{"formula": "ScCsP2Se3S4", "sg": "C2", "xc": "r²SCAN+rVV10", "mean Cs Bader volume [Å³]": 38.2, "mean Sc Bader volume [Å³]": 10.5, "mean P Bader volume [Å³]": 12.2, "mean Se Bader volume [Å³]": 33.6, "mean S Bader volume [Å³]": 31.8}
{"formula": "C16H19BrN2O", "sg": "P-1", "xc": "r²SCAN+rVV10", "mean C Bader volume [Å³]": 8.9, "mean H Bader volume [Å³]": 6.4, "mean O Bader volume [Å³]": 17.3, "mean N Bader volume [Å³]": 10.6, "mean Br Bader volume [Å³]": 34.5}